DFT results

[PBEsol] Cu₈Zr [I4/mmm, No. 139]: DOS within ~0.2 eV of EF = 0.637 states/eV per atom
[HSE06] LaNi4Ga2Al [R-3m]: DOS within ~0.2 eV of EF = 0.478 states/eV per atom